{"formula": "AlIrBr6", "sg": "C2", "xc": "r2SCAN+rVV10", "hole mass (along c) [m_e]": 1.9, "hole mass (normal to the bc plane) [m_e]": 2.2, "hole mass (along b) [m_e]": 2.8}
{"formula": "LuWO4Cl", "sg": "C2/m", "xc": "r2SCAN", "hole mass (along c) [m_e]": 0.57}